First-principles data

optB86b-vdW predicts that tetragonal Pt₂AuIn intermetallic (space group P4/mmm, #123) has an average volume per atom of 16.9 Å³ per atom.
PBEsol gives cubic Fe₃Al intermetallic (space group Fm3̄m, #225) ((001) biaxial strain, ε = -1%) a DOS within ~0.2 eV of E_F of 0.912 states/eV per atom, an average Fermi velocity of 2.334 10⁵ m/s, a spin polarisation near the Fermi level of -29.36 %, a largest local magnetic moment (spin contribution) of 2.339 Bohr magnetons, a strain energy E_s of 1.017 meV per atom and an avg. in-plane stress (+ = tension) of -1.463 GPa. In the lab, unstrained Fe3Al (Fm-3m) shows an ordered moment of 2.14 μB (for Fe, Fe I site).
PBEsol predicts that tetragonal Ba₄PBiO (space group I4mm, #107) (shear strain of +0.75% between the [100] and [001] directions) (remark: without LO-TO splitting) has an ω_max(Γ) of 290 1/cm.
r2SCAN predicts that cubic scandium carbide (Sc₂C) (space group Fd3̄m, #227) has a ν (Hill average) of 0.238, a polycrystalline longitudinal elastic wave velocity v_l of 7.197 km/s, a polycrystalline transverse sound velocity of 4.222 km/s and a Debye temperature derived from elastic moduli of 534.2 K.